Computed values

Mn2Ti3V(PO4)6 (P1) | r2SCAN+U | single-crystal elastic constant C45 -2.2 GPa | single-crystal elastic constant C46 -1.7 GPa | single-crystal elastic constant C56 2.1 GPa
Fe2(TeO3)3 (Pnma) | r2SCAN+U | single-crystal elastic constant C11 93.1 GPa | single-crystal elastic constant C12 14.8 GPa | single-crystal elastic constant C13 10.9 GPa | single-crystal elastic constant C22 140 GPa | single-crystal elastic constant C23 18.7 GPa | single-crystal elastic constant C33 97.6 GPa
TaBe3 (R-3m) | DFT-r2SCAN | single-crystal elastic constant C11 360 GPa | single-crystal elastic constant C12 67.8 GPa | single-crystal elastic constant C13 79.2 GPa | single-crystal elastic constant C33 357 GPa | single-crystal elastic constant C44 163 GPa | single-crystal elastic constant C14 -4.3 GPa
SrCa2Mg2Ga2 (R-3m) | DFT-r2SCAN | single-crystal elastic constant C11 74.3 GPa | single-crystal elastic constant C12 18.9 GPa | single-crystal elastic constant C13 14.5 GPa | single-crystal elastic constant C33 42.8 GPa | single-crystal elastic constant C44 24.3 GPa | single-crystal elastic constant C14 -3.9 GPa
beta′-MoO3 | DFT-r2SCAN | single-crystal elastic constant C46 -4.0 GPa
GaBi3 (Pm-3m) | r2SCAN+rVV10 | single-crystal elastic constant C11 57.2 GPa | single-crystal elastic constant C12 51.4 GPa | single-crystal elastic constant C44 19.4 GPa
Mo3Co3C (Fd-3m) | DFT-r2SCAN | single-crystal elastic constant C11 414 GPa | single-crystal elastic constant C12 162 GPa | single-crystal elastic constant C44 88.9 GPa
Zr3PTe3 (P21/m) | r2SCAN+rVV10 | single-crystal elastic constant C11 121 GPa | single-crystal elastic constant C12 52.7 GPa | single-crystal elastic constant C13 19.8 GPa | single-crystal elastic constant C22 121 GPa | single-crystal elastic constant C23 13.1 GPa | single-crystal elastic constant C33 143 GPa
Sc6GeTe5 (C2/m) | DFT-r2SCAN | single-crystal elastic constant C11 112 GPa | single-crystal elastic constant C12 37.5 GPa | single-crystal elastic constant C13 45.7 GPa | single-crystal elastic constant C22 111 GPa | single-crystal elastic constant C23 46.3 GPa | single-crystal elastic constant C33 103 GPa
Ba2Sr5Ca5 (C2/m) | DFT-r2SCAN | single-crystal elastic constant C11 15.6 GPa | single-crystal elastic constant C12 11.7 GPa | single-crystal elastic constant C13 10.3 GPa | single-crystal elastic constant C22 15.1 GPa | single-crystal elastic constant C23 11.6 GPa | single-crystal elastic constant C33 16.5 GPa
OsPS (P21/c) | DFT-r2SCAN | single-crystal elastic constant C46 -29.1 GPa
RuZnGe4 (I4/mcm) | DFT-r2SCAN | single-crystal elastic constant C11 237 GPa | single-crystal elastic constant C12 47.0 GPa | single-crystal elastic constant C13 54.3 GPa | single-crystal elastic constant C33 276 GPa | single-crystal elastic constant C44 57.0 GPa | single-crystal elastic constant C66 78.5 GPa
PuH2CP2O6 (C2/m) | DFT-r2SCAN | single-crystal elastic constant C46 6.1 GPa
BaSiTeO6 (P-31c) | DFT-r2SCAN | single-crystal elastic constant C11 262 GPa | single-crystal elastic constant C12 104 GPa | single-crystal elastic constant C13 55.7 GPa | single-crystal elastic constant C33 152 GPa | single-crystal elastic constant C44 40.8 GPa | single-crystal elastic constant C15 20.4 GPa
ordered CuGaTe0.5Se1.5 (C2) | DFT-r2SCAN | single-crystal elastic constant C44 42.0 GPa | single-crystal elastic constant C55 27.9 GPa | single-crystal elastic constant C66 42.1 GPa | single-crystal elastic constant C15 -11.5 GPa | single-crystal elastic constant C25 0.5 GPa | single-crystal elastic constant C35 11.1 GPa
Sb2S3 (C2/m) | r2SCAN+rVV10 | single-crystal elastic constant C44 19.6 GPa | single-crystal elastic constant C55 2.5 GPa | single-crystal elastic constant C66 8.6 GPa | single-crystal elastic constant C15 -5.9 GPa | single-crystal elastic constant C25 -2.6 GPa | single-crystal elastic constant C35 -3.7 GPa
ordered Sr0.5Ca0.5RuO3 (Pmc21) | DFT-r2SCAN | single-crystal elastic constant C44 106 GPa | single-crystal elastic constant C55 83.9 GPa | single-crystal elastic constant C66 71.5 GPa
PrPt (Cmcm) | DFT-r2SCAN | single-crystal elastic constant C11 124 GPa | single-crystal elastic constant C12 69.9 GPa | single-crystal elastic constant C13 83.3 GPa | single-crystal elastic constant C22 144 GPa | single-crystal elastic constant C23 85.1 GPa | single-crystal elastic constant C33 130 GPa
Co2Fe3P6TeO24 (P1) | r2SCAN+U | single-crystal elastic constant C11 170 GPa | single-crystal elastic constant C12 79.2 GPa | single-crystal elastic constant C13 80.1 GPa | single-crystal elastic constant C22 194 GPa | single-crystal elastic constant C23 94.9 GPa | single-crystal elastic constant C33 207 GPa
MgIn2F4 (C2/c) | DFT-r2SCAN | single-crystal elastic constant C11 65.2 GPa | single-crystal elastic constant C12 7.0 GPa | single-crystal elastic constant C13 5.3 GPa | single-crystal elastic constant C22 43.6 GPa | single-crystal elastic constant C23 16.1 GPa | single-crystal elastic constant C33 62.4 GPa
SrCd2 (Imma) | DFT-r2SCAN | single-crystal elastic constant C44 12.5 GPa | single-crystal elastic constant C55 19.1 GPa | single-crystal elastic constant C66 8.9 GPa
Sr2ZnSbAs (Cmc21) | r2SCAN+rVV10 | single-crystal elastic constant C44 23.3 GPa | single-crystal elastic constant C55 28.2 GPa | single-crystal elastic constant C66 33.0 GPa
Au5In (C2/m) | DFT-r2SCAN | single-crystal elastic constant C46 -1.9 GPa
K2CoF4 (C2/m) | r2SCAN+U | single-crystal elastic constant C44 17.1 GPa | single-crystal elastic constant C55 17.3 GPa | single-crystal elastic constant C66 37.2 GPa | single-crystal elastic constant C15 0.1 GPa | single-crystal elastic constant C25 -0.1 GPa | single-crystal elastic constant C35 -0.2 GPa